Calculated properties

1. double perovskite Ca2InO6Sb, at a temperature of 300 K: r2SCAN meta-GGA frequency below which heat is carried in 100 nm grains (50%) 82 cm-1, frequency below which heat is carried in 100 nm grains (90%) 289 cm-1